Calculated properties

Ag4Hg2SiGeS8 in Pm; HSE12s (remark: doubtful: it includes the strain energy of another functional's geometry); energy of mixing from Ag2HgSiS4 and Ag2HgGeS4 in the Pmn21 structure: 0.364 meV/atom